compound & system & method & remark & gallium 2p core-level binding energy minus its mean value in the film without defects [eV] \\
\hline
amorphous oxide of In and Ga in the atomic ratio 1:5 & Ga atom (neighbours O at 1.87, 1.89, 1.96, 1.97 and 2.03 Å; nearest metal Ga at 2.97 Å; 3.92 Å from the defect) at an O vacancy (charge +2; the missing O was bonded to 3 Ga; nearest metals Ga at 2.1 Å, Ga at 2.4 Å, Ga at 3.0 Å, Ga at 3.1 Å and Ga at 3.6 Å) & r²SCAN ΔSCF & not checked against measurements; a learned potential made the glass; includes a lasting rearrangement of the glass; without the cell's charged background, about 0.2 eV higher per unit of positive charge & -0.37 \\
amorphous oxide of Ga and Zn in the atomic ratio 2:1 & Ga atom (neighbours O at 1.82, 1.83 and 1.86 Å; H at 1.60 Å; nearest metal Ga at 2.95 Å; 1.6 Å from the defect) at an O vacancy holding two H (charge 0; as two H on metals; the missing O was bonded to 2 Ga and 1 Zn; nearest metals Ga at 1.7 Å, Ga at 1.9 Å, Zn at 2.0 Å, Zn at 3.0 Å and Ga at 3.1 Å) & LAK ΔSCF on r²SCAN geometries & not checked against measurements; a learned potential made the glass & -0.04 \\